First-principles data

* slab model of the tetragonal ZrO2 (100) surface (P42/nmc, free-standing, 3 cation layers), Miller indices referred to a 3.6 × 3.6 × 5.2 Å cell, clean surface: r2SCAN+rVV10 (remark: not checked against measurements; the film left that phase as it relaxed, and what it became depends on the search) surface excess stress per side of the slab, parallel to the 5.20 Å cell axis (negative if compressive) 0.30 N/m, half the slab's total excess 2D stress perpendicular to the 5.20 Å lattice vector (tensile positive) 3.51 N/m, unsigned excess shear stress τ per film face along the cell's 5.20 Å side 0.12 N/m